Bis(acetylacetonato)dicarbonylruthenium adsorbed on a-WO₃ surface (4.1 OH nm⁻²) representing the native oxide of tungsten (cell footprint 1.46 nm²) was studied in transition-state theory on optB88-vdW//r2SCAN+rVV10 (remark: not checked against measurements; one patch of a glass that a learned potential made), where its Arrhenius activation energy of molecular desorption at 250 °C equals 1.40 eV, its log10 of the molecular desorption rate constant in s⁻¹ at 150 °C equals 3.6, its log10 of the molecular desorption rate constant in s⁻¹ at 250 °C equals 6.8, its log10 of the molecular desorption rate constant in s⁻¹ at 350 °C equals 9.0 and its log10 of the molecular desorption rate constant in s⁻¹ at 450 °C equals 10.5.

Within a mean-field microkinetic model on rev-vdW-DF2 (worse than guessing on published processes), thermal ALD of RhSi on Si-terminated MnP-type RhSi(011) (axes b < a < c) from Rh(C2H4)2Cp, then Si3H8 (doses: 10 Pa for 2 s then 100 Pa for 10 s, with 5 s purges) (remark: this model missed its lab check; the model has no sink for the precursor's carbon, so any that stays limits growth; no growth of RhSi, with solid SiC favoured; that may be false, as this functional puts deposition too far uphill) is found to have a net areal density of Rh atoms added per cycle at 100 °C of 0.00 atoms/nm² and a net areal density of Si atoms added per cycle at 100 °C of 0.00 atoms/nm².

the aqueous cleavage of the Si-N bond of Si(NH2)(OH)2-NHSiH3 (a cluster model of silicon nitride) by HF with H3O⁺ (3 further explicit waters, etchant at 1 mol/L, its parts already together, associative path) was studied in LC-ωPBE-D3(BJ)/SMD//B3LYP-D4 (remark: this method missed its lab check; no saddle was found, so a constrained structure stands in for it), where its Gibbs energy ΔG of the Si–N bond-breaking transition state TS3 at 25 °C referenced to infinitely separated reactants equals -48.4 kJ mol⁻¹.

Within TASK on r2SCAN geometries, 4H-SiC (space group P6₃mc) with 1.56% of the Si atoms replaced by P (7.6×10²⁰ cm⁻³) (ordered array of neutral impurities on quasi-cubic (k) sites, 4 nearest-neighbor C, pure host's r2SCAN lattice, local symmetry 3m, spin-orbit coupling neglected) (remark: not checked against measurements; another form is close in energy, and other methods may prefer it) is found to have a Fermi level position above the CBM (pristine host, same electron density, compensating jellium) of 0.337 eV.